gray As (#166) | r2SCAN+rVV10 | shear modulus μ: 28 GPa | Young's modulus E: 70 GPa [experiment: Young's modulus = 75.8 GPa]